{"formula": "adsorbed HCN on ε-TaN(10-11) (N termination)", "xc": "rev-vdW-DF2", "shortest bond from adsorbate C to surface Ta [Å]": 2.17, "shortest bond from adsorbate N to surface Ta [Å]": 2.11, "C-H bond length within the adsorbate [Å]": 1.11, "C-N bond length within the adsorbate [Å]": 1.40}